Computed values

crystal	symmetry	system	theory	result
delafossite CuInO2	R-3m	-	vdW-DF-cx	electron band mass 0.49 m_0
Li2MgI4	Cmmm	-	hybrid DFT (HSE06)	cell volume per atom 30.8 Å³ per atom
WSn4C5	P3m1	-	r2SCAN+SOC	near-Fermi-level density of states (DOS, window half-width ≈ 0.2 eV) 0.212 states/eV per atom
MnFe4Pt3	Pm	under biaxial strain of +1% in the (001) plane	DFT (r2SCAN)	near-Fermi-level density of states (DOS, window half-width ≈ 0.4 eV) 0.677 states/eV per atom; maximum site-projected spin moment 3.871 μB; strain energy Es 2.469 meV/atom; average of the two in-plane principal stresses (tension taken as positive) 2.870 GPa
Pb6H18F2N2Pd	C2/m	-	r2SCAN+rVV10	average distance from the Pb site to the atoms in its nearest-neighbour shell 1.774 Å
Au5InF8	R-3m	-	DFT (PBEsol)	E_form -0.74 eV atom⁻¹
Sr2NiO4	I4/mmm	spins alternating (110) planes	DFT (PBEsol)	cell volume per atom 12.5 Å³ per atom
Zr2PdSi2	Immm	-	PET-OMat-S (machine-learned potential)	cell volume per atom 17.2 Å³ per atom